At the PBEsol level, a substitutional tin impurity at the titanium site in TiSe [Pnma] (doped with 12.5% tin) shows an electronic DOS in a window of about ±0.4 eV centered on the Fermi energy of 0.639 states/eV per atom.